First-principles data

Bi2In2S5O (space group P1), -0.75% biaxial strain in the (010) plane by mTASK => computed band gap Eg 2.17 eV